Computed values

Q: What does PBEsol+D3 give for CaPb2O5 in C2/c (remark: doubtful)?
A: The direction-averaged hole mass mh (harmonic mean) is 3.111 mₑ.